DFT results

formula & theory & remark & κAF at 600 K [W m-1 K-1] \\
\hline
amorphous Si87Ca13 oxynitride with 43% N & r2SCAN+rVV10 & a learned potential made the glass; this method failed its lab check; its conductivities tend to be low & 1.24 \\